First-principles data

Y<sub>2</sub>Ag<sub>3</sub> (space group I4/mmm) by r2SCAN meta-GGA => volume 22 Å³ per atom